Simulation summary

Task: estimate the DFT (r2SCAN) result for monoclinic Cd2HgSSeTe in #5.
Answer: mean nearest-neighbour (NN) distance of cadmium for a coordination number of 4 2.668 angstrom and mean nearest-neighbour (NN) distance of mercury for a coordination number of 4 2.736 angstrom

Q: What does DFT (PBEsol) give for orthorhombic Cs2Li2CdHgSe4 in #21?
A: The mean nearest-neighbour (NN) distance of cadmium for a coordination number of 4 is 2.652 angstrom.